Simulation summary

At the DFT (r2SCAN) level, Sc2ZrAs2SeS (Pmmm) (1 + 1 superlattice) shows a density of states within about 0.4 eV of the Fermi energy of 0.329 states/eV per atom. According to DFT (r2SCAN), AgCuNiIn (P4/mmm) (1 + 1 superlattice) has a density of states within about 0.4 eV of the Fermi energy of 0.450 states/eV per atom. At the DFT (r2SCAN) level, MoVS$_4$ (#187) shows a density of states within about 0.4 eV of the Fermi energy of 0.149 states/eV per atom, a spin polarization near E$_F$ of -35.15 % and a largest atomic spin magnetic moment of 0.955 μB. According to WC, GdC (#225) (remark: doubtful) has a density of states within about 0.4 eV of the Fermi energy of 1.065 states/eV per atom and a spin polarization near E$_F$ of -18.43 %. According to LAK, Ni$_2$SnBi (#164) (4/4 superlattice) has a density of states within about 0.4 eV of the Fermi energy of 0.517 states/eV per atom. According to optB88-vdW, YGe2 (P6/mmm) has a density of states within about 0.4 eV of the Fermi energy of 0.463 states/eV per atom. According to DFT-PBEsol, NbMoN$_2$ (#164) has a density of states within about 0.4 eV of the Fermi energy of 0.385 states/eV per atom. At the DFT (r2SCAN) level, Ta$_2$Nb$_2$Si$_3$Ge (#6) shows a density of states within about 0.4 eV of the Fermi energy of 0.387 states/eV per atom. According to rev-vdW-DF2, TaWSe$_2$S$_2$ (#187) (2/2 superlattice) (remark: doubtful) has a density of states within about 0.4 eV of the Fermi energy of 0.388 states/eV per atom. According to WC, CdZnO2 (P4/mmm) (remark: doubtful) has a density of states within about 0.4 eV of the Fermi energy of 0.039 states/eV per atom. At the DFT (r2SCAN) level, Mo2P2O (R-3m) shows a density of states within about 0.4 eV of the Fermi energy of 0.562 states/eV per atom. At the rVV10 level, Nb$_2$Ta$_2$S$_3$Te$_3$Se$_2$ (#156) shows a density of states within about 0.4 eV of the Fermi energy of 0.767 states/eV per atom. According to PW91, NbWSe$_2$S$_2$ (#156) (2/2 superlattice) (remark: doubtful) has a density of states within about 0.4 eV of the Fermi energy of 0.380 states/eV per atom. At the DFT-PBEsol level, Mg2LiAu (P-3m1) (3 + 3 superlattice) shows a density of states within about 0.4 eV of the Fermi energy of 0.314 states/eV per atom. According to DFT (r2SCAN), BaLaSi$_4$ (#191) has a density of states within about 0.4 eV of the Fermi energy of 0.550 states/eV per atom. At the optB88-vdW level, FeMnB2 (Pmc21) shows a density of states within about 0.4 eV of the Fermi energy of 0.579 states/eV per atom, a spin polarization near E$_F$ of -42.01 % and a largest atomic spin magnetic moment of 1.742 μB. According to DFT-PBEsol, HfZrTi$_2$Si$_2$Ge$_2$ (#6) (1/1 superlattice) has a density of states within about 0.4 eV of the Fermi energy of 0.382 states/eV per atom. According to LAK, Ni2SeS (R3m) (1 + 1 superlattice) has a density of states within about 0.4 eV of the Fermi energy of 0.510 states/eV per atom. At the DFT-PBEsol level, ordered Hf$_{0.5}$Ti$_{0.5}$Ge (#38) shows a density of states within about 0.4 eV of the Fermi energy of 0.522 states/eV per atom. At the WC level, hcp Ir (#194) shows a density of states within about 0.4 eV of the Fermi energy of 1.171 states/eV per atom. At the revPBE level, MnFeNi$_2$Ge$_2$ (#187) (2/2 superlattice) shows a density of states within about 0.4 eV of the Fermi energy of 0.774 states/eV per atom, a spin polarization near E$_F$ of -38.91 % and a largest atomic spin magnetic moment of 3.048 μB. According to revPBE+D3(BJ), SnPbGe2P2As2 (Cm) (2 + 2 superlattice) has a density of states within about 0.4 eV of the Fermi energy of 0.338 states/eV per atom. According to DFT-PBEsol, TaVC (P3m1) has a density of states within about 0.4 eV of the Fermi energy of 0.512 states/eV per atom. According to DFT-PBEsol, SrCaN (P2/c) (2 + 2 superlattice) has a density of states within about 0.4 eV of the Fermi energy of 0.317 states/eV per atom. At the DFT-PBEsol level, Ba2TaSnO6 (P4/mmm) (2 + 2 superlattice) shows a density of states within about 0.4 eV of the Fermi energy of 0.153 states/eV per atom. At the WC level, A15 Nb$_3$Sn (#223) (remark: doubtful) shows a density of states within about 0.4 eV of the Fermi energy of 1.096 states/eV per atom. At the revPBE level, Ta$_2$PSbS$_2$ (#8) (remark: doubtful: the average over energy may be far from the value at the Fermi level itself, and can even change the other way) shows a density of states within about 0.4 eV of the Fermi energy of 0.353 states/eV per atom. At the DFT-PBE level, TaWMo (#42) shows a density of states within about 0.4 eV of the Fermi energy of 0.498 states/eV per atom. At the DFT (r2SCAN) level, ordered Ta$_{0.5}$Nb$_{0.5}$C (#187) shows a density of states within about 0.4 eV of the Fermi energy of 0.720 states/eV per atom. According to DFT (LDA), Co2Ni2SiGe3 (Pm) (1 + 1 superlattice) has a density of states within about 0.4 eV of the Fermi energy of 0.433 states/eV per atom. At the DFT-PBE level, SrLaPd$_4$Ge$_4$ (#59) (2/2 superlattice) shows a density of states within about 0.4 eV of the Fermi energy of 0.602 states/eV per atom. According to LAK, millerite (NiS) has a density of states within about 0.4 eV of the Fermi energy of 0.489 states/eV per atom.